First-principles data

Formula & Symmetry & Functional & a-axis lattice constant [Å] & Lattice parameter c [Å] & Density ρ [g/cm³] & Mean nearest-neighbor separation [Å] & Minimum interatomic distance [Å] \\
\hline
VNbC2 & P-6m2 & PBEsol & 2.932 & 5.490 & 6.818 & 2.151 & 2.121 \\